With DFT-PBEsol, we obtain for TaZn<sub>2</sub>Sb (No. 119) (remark: without LO-TO splitting) a highest zone-center phonon frequency of 196 cm-1.

With DFT-r2SCAN, we obtain for FeRuSi8 (Cmmm) (remark: without LO-TO splitting) a highest zone-center phonon frequency of 467 cm-1.